First-principles data

## 4H-SiC, boron–hydrogen defect pair (B(C)–H(i)), C(k) site, total magnetization 1 μ_B (q = -1) and 0 μ_B (q = -2)
DFT (r2SCAN) results
remark: one charge is never the lowest (negative U); the pair isn't bound at some charges; one vibration describes it poorly; such values missed their lab check
Huang–Rhys factor for lattice relaxation after the charge-state change -2 → -1, evaluated in charge state -1: 9.0
ħω_eff, charge state q = -1, along the -1/-2 configuration coordinate: 99 meV
ħω_eff, charge state q = -2, along the -1/-2 configuration coordinate: 103 meV
emission linewidth at 0 K for hole capture by the -2 charge state: 0.44 eV

## molybdenum silicide Mo3Si (Pm-3n), one C atom captured by the Mo monovacancy, C coordinated by 1 Si and 5 Mo, vacancy formation energy included, C referenced to diamond and removed Mo to elemental Mo
PBEsol on rescaled r2SCAN geometries results
remark: not checked against measurements
solution energy E_sol excluding zero-point energy: 3.50 eV

## a Si dangling bond (backed by three Si) with added F near the interface of HfO2/SiO2 on Si(001), 0.6 Å into the Si from interface 1, the upper (001) face of Si against SiO2
DFT (r2SCAN) results
remark: one site in one model; the site was built around H, so may be tight; a lower structure may be missing; not checked against measurements
binding energy referenced to interstitial fluorine 6.5 Å inside the silicon (positive when bound, Fermi level at the silicon valence band edge): 2.52 eV
binding energy Eb vs. F_i located 6.5 Å into the Si (EF at mid-gap of Si, positive = bound): 2.90 eV
binding energy relative to interstitial F at a depth of 6.5 Å in the Si (positive if bound) with the Fermi level at the Si conduction band minimum: 2.81 eV

## a free-standing (-101) film of 8 cation layers cut from monoclinic (P21/c) HfO2, with 4 H2O taken up on each face per 35 Å² cell
one-shot HSE06 on r2SCAN+rVV10 orbitals and geometries results
remark: not checked against measurements; some molecules are loosely bound and turn easily; sensitive to the arrangement of H
shift in bulk-based ionization potential from the bare-slab value (averaged over both surfaces): -0.10 eV

## vanadium nitride VN (P-6m2), manganese atom occupying a vanadium lattice site, chemical-potential range limited by precipitation of the pure elements or by vacancies forming spontaneously, without other compounds as competing phases
optB86b-vdW on r2SCAN geometries results
remark: not checked against measurements
heat of solution of bulk manganese at the V-rich limit: 1.96 eV
heat of solution of bulk manganese at the N-rich limit: -0.78 eV

## surface-hydroxylated (0001) α-Al2O3 (areal density of bridging OH = 15.3 nm⁻²), Si atom (in a molecule with no bond to the surface; bonded to 2 H and 2 N) of intact adsorbed SiH2(NEt2)2, surface coverage 0.73 nm⁻²
HSE06 ΔSCF on r2SCAN+rVV10 geometries results
remark: its lab check passed, but had no case like this
binding energy Eb of the silicon 2p3/2 level with respect to the vacuum level of the surface without adsorbates (calibrated to one measured line): 105.39 eV

## cubic Sc2O3 (Ia-3), ruthenium atom occupying a scandium lattice site, site 8a, first coordination shell 6 × O, average site–O distance 2.12 Å
G₀W₀@r2SCAN + r2SCAN relaxation energies results
remark: less sure for a partly filled d or f shell; the host's gap may be too narrow; not converged with the cell's size; not checked against measurements
acceptor level (0/1−) above Ev: 4.09 eV

## Mo in bcc W (lattice diffusion)
DFT (PBEsol) results
remark: the same calculation in r2SCAN missed its lab check
diffusion barrier of the Mo_WV_W pair: 1.73 eV

## decomposition of surface-bound RhCl3 to surface-bound RhCl2 and Cl on Rh(111) with 5.0 coadsorbed C2H5 per nm², simulation cell of 1.01 nm² in the surface plane
harmonic transition-state theory on optB88-vdW//rev-vdW-DF2 results
remark: the same calculation in rev-vdW-DF2 missed its lab check on clean surfaces' barriers; no saddle, and the path may rise further; may be too fast, as any rise to the separated fragments isn't counted
log10 of the reactive uptake coefficient at 300 °C, excluding site blocking by the layer: 0.0

## In-Ga-Zn oxide (amorphous, 2:3:1 metal atomic ratio), O atom (bonded to 3 In and 1 Ga; 2.67 Å from the defect) at an O vacancy holding one H (charge +1; as H on metal; the missing O was bonded to 2 In and 2 Ga; nearest metals Ga at 1.9 Å, In at 2.3 Å, Ga at 2.5 Å, In at 2.8 Å and Ga at 3.6 Å)
HSE06 on r2SCAN geometries results
remark: such values missed their lab check; a learned potential made the glass
¹⁷O quadrupole coupling constant (C_Q): -1.79 MHz

## an NbOI2-type monolayer of NbOClBr (Cl above, Br below), uniform polarization reversal at fixed lattice, at the transition state
r2SCAN+rVV10 results
remark: not checked against measurements
shortest Nb–O interatomic distance for Nb with 6 neighbours: 1.82 angstrom
maximum Nb-O distance for Nb with 6 neighbors: 2.05 angstrom
shortest Nb–Cl interatomic distance for Nb with 6 neighbours: 2.45 angstrom
maximum Nb-Cl distance for Nb with 6 neighbors: 2.55 angstrom
shortest Nb–Br interatomic distance for Nb with 6 neighbours: 2.58 angstrom
maximum Nb-Br distance for Nb with 6 neighbors: 2.66 angstrom

## hexagonal GaN, zinc–fluorine defect pair (Zn(Ga)–F(i)), defect charge 0, C1 point symmetry
PBEsol at r2SCAN's lattice results
remark: the structure may be metastable in r2SCAN
length of the F–N bond at the defect center in a supercell of 72 lattice sites with single-k-point sampling: 1.526 angstrom

## intermetallic NiAl (Pm-3m), vacancy-mediated migration of silicon, starting from an Si_Ni–V_Ni pair, whose minimum-energy arrangement puts Si on the Al sublattice
optB86b-vdW on r2SCAN geometries results
remark: not checked against measurements; the host rearranges differently round the pair and the lone vacancy
impurity–vacancy binding energy (positive if attractive): 0.12 eV

## reaction MoHCp(CO)3* → MoHCp(CO)2* + CO* on Mo(110) precovered with 9.1 CO per nm², simulation cell of 1.75 nm² in the surface plane
harmonic transition-state theory on optB88-vdW//rev-vdW-DF2 results
remark: the same calculation in rev-vdW-DF2 missed its lab check on clean surfaces' barriers; the saddle has no imaginary mode on a rigid slab; any barrier to entering the layer is left out; may be too fast, as any rise to the separated fragments isn't counted
log10 of the reactive uptake coefficient at 300 °C, excluding site blocking by the layer: 0.0

## gaseous Zr(GeH3)(NMe2)3, name: tris(dimethylamido)(germyl)zirconium
ωB97M-V//ωB97X-D3(BJ) results
r_rms of the orbital vacated on vertical ionisation: 1.8 angstrom

## uncoated wurtzite-phase ZnO (10-10), ordered monolayer of the carboxylic acid C13H23F3O2 (R-COOH → RCOO* + H*, R = 12,12,12-trifluorododecyl, H* on a surface anion), grafting density 3.98 molecules/nm², 2 per simulation cell
optB88-vdW on rev-vdW-DF2 geometries results
remark: not checked against measurements
energy change per molecule on reaction of the gas with the uncoated surface (negative if energy is released): -3.55 eV

## near-interface oxygen vacancy in a-Y2O3/a-SiO2, 1.7 Å from interface 1 in a-Y2O3, coordinated by 4 Y
hybrid DFT (HSE06) results
remark: one site in one model; a metastable level; this method missed its lab check
vertical CTL (+1 → 0) referenced to the VBM of a-Y2O3: 4.87 eV
Franck-Condon relaxation energy in charge state 0 after the vertical transition from +1: 0.99 eV
vertical CTL (0 → +1) referenced to the VBM of a-Y2O3: 2.90 eV
Franck-Condon relaxation energy in charge state +1 after the vertical transition from 0: 0.98 eV
1D configuration coordinate offset ΔQ, charge states +1/0: 4.4 amu^½ Å

## BN (F-43m), cobalt atom occupying a boron lattice site, total magnetic moment 1 μB for q = +1 and 2 μB for q = 0
HISS results
remark: such values missed their lab check
emission linewidth at 0 K for electron capture by the +1 charge state: 0.57 eV

## Ba,Nb co-doped antipolar orthorhombic Pbca ZrO2 with 3.12% Ba and 6.25% Nb on the cation sites, stress-free, Zr29Nb2BaO64 SQS supercell, one configuration
r2SCAN+rVV10 results
average QTAIM atomic charge of Nb: 2.87 e
average QTAIM atomic charge of Zr: 2.69 e
average QTAIM atomic charge of Ba: 1.54 e
average QTAIM atomic charge of O: -1.33 e

## selenium-substituted Zn0.67Mg0.33O in the wurtzite structure at an anion-site concentration of 4.17%, stress-free, Zn32Mg16O46Se2 SQS supercell, one configuration
DFT (PBEsol) results
remark: not checked against measurements
electromechanical coupling factor kt²: 11.8 %

## antiferroelectric PbZrO3, interstitial nitrogen
hybrid DFT (HSE06) results
remark: a lower state may be missing; an unsure finite-size correction; the host's gap is unsure; this method missed its lab check
transition level (5+/3+) above Ev: 0.58 eV
transition level (5+/3+) below Ec: 3.34 eV

## a regular Al-O bond near the interface of amorphous Al2O3 on monolayer MoS2, 2.1 Å into the amorphous Al2O3 from interface 1, total charge 0, reaction: among the atoms of Al-O + HF, a step that breaks Al-O, Al-O, Al-O and O-H and forms Al-O, Al-O and O-H
HSE06+D3(BJ) results
remark: one path at one site in one model; a more direct path may be much lower; may include a change elsewhere in the stack; not checked against measurements
transition-state energy relative to the isolated neutral site and gas-phase HF: 0.50 eV

## zinc-blende CdTe (F-43m), indium–hydrogen defect pair (In(Cd)–H(i)), charge state 0, C_3v symmetry
HSE06 at r2SCAN's lattice results
length of the H–In bond at the defect center in a supercell of 64 lattice sites with single-k-point sampling: 1.776 angstrom

## first intermediate in the aqueous cleavage of the Si-N bond of SiF3-NHBH2 (a cluster model of SiBN) by water, 3 further explicit waters, in pure water, associative path; at this point: adduct
B3LYP-D4/C-PCM results
length of the Si–N bond to the leaving group: 1.742 angstrom
new-bond length d(Si–O): 1.729 angstrom
angle θ between the newly formed bond and the bond to the leaving group (LG): 122 deg

## rhombohedral LaAlO3, titanium atom occupying an aluminum lattice site, lowest-energy configuration for each charge state
DD-r2SCAN results
remark: rough, as the host's stress is far from linear; not checked against measurements
pressure coefficient of ε(+1/0) − EV: 22 meV/GPa
pressure coefficient of the energy separation from the (+1/0) level up to the CBM: -30 meV/GPa

## amorphous In-Ga-O with In:Ga = 1:2, O atom (bonded to 1 In and 2 Ga at 1.85 to 2.22 Å), non-defective cell, melt-quench realization 4
r2SCAN with semicore states results
remark: such values missed their lab check; a learned potential made the glass
¹⁷O quadrupole coupling constant (C_Q): 5.60 MHz

## Ga-site vacancy with H added, near the interface of Al2O3 on GaN(0001), interface 1 (Al2O3 on Ga-polar GaN(0001)), 3.4 Å into the GaN
DFT (r2SCAN) results
remark: one site in one model; the defect moves or rebonds away from this site; includes a wider rearrangement of the stack; not checked against measurements
detachment energy of hydrogen as a free atom, with the charge state staying at +4: 4.32 eV
detachment energy of hydrogen as a free atom, with the charge state staying at +3: 4.08 eV
detachment energy of hydrogen as a free atom, with the charge state staying at +2: 3.83 eV
detachment energy of hydrogen as a free atom, with the charge state staying at +1: 4.69 eV
energy released on binding a free H atom when EF lies at the top of the GaN valence band: 4.20 eV
binding energy with respect to free atomic hydrogen for a mid-gap Fermi level in GaN (positive means favourable): 4.64 eV

## gas-phase dissociative ionization e⁻ + Ru(MeCp)(NH2) → Ru(NH2) + MeCp⁺ + 2 e⁻
CCSD(T)//ωB97X-D3(BJ) results
remark: not checked against measurements; some of this molecule's thresholds have a large triples correction; a ground state's spin is unsure
minimum energy thermochemically required for the reaction at 0 K: 13.00 eV

## zinc-blende GaAs (F-43m), S on As's site next to a vacancy of Ga, charge 0, spin 1, about Cs symmetry
PBEsol on HSE06 geometries results
remark: the ground state is unsure
integrated spin density summed over all As sites: 1.63 electrons
integrated spin density summed over all Ga sites: 0.36 electrons
integrated spin density summed over all S sites: 0.01 electrons

## Mg occupying Si sites at the (211) twin boundary of C11b WSi2, one impurity atom per 0.85 nm²
RPBE results
remark: not checked against measurements
solute binding energy at the most stable site relative to a substitutional site in bulk WSi2, negative if bound: -1.04 eV

## diamond-cubic Ge (Fd-3m), vacancy of Ge next to interstitial H, at the measured lattice, charge -2, spin 1/2, about Cs symmetry, nucleus: Ge with 3 Ge at 2.47 to 2.54 Å and 1 H at 2.64 Å, with the most spin, mean of 2 alike
PBEsol on HSE06 geometries results
remark: probably depends on the cell's size; sensitive to the k-mesh
net unpaired spin inside the atomic Voronoi polyhedron: 0.108 electrons

## HCOOH(a) → COOH(a) + H(a) on the Ir(100) facet
optB88-vdW//rev-vdW-DF2 results
remark: the same calculation in rev-vdW-DF2 missed its lab check
intrinsic activation energy of the surface step, from the adsorbed reactant: 0.44 eV
transition-state energy relative to the gas-phase reactant: -0.43 eV